Simulation summary

Q: What does r²SCAN give for In-doped Ir Σ5 (310)[001] symmetric tilt grain boundary (fcc) (solute on the Ir site 2.9 Å away from the interface plane, boundary area of 0.94 nm² per solute atom) (remark: this method missed its lab check)?
A: The segregation energy relative to a substitutional site in bulk Ir (negative = favorable segregation) is 0.05 eV.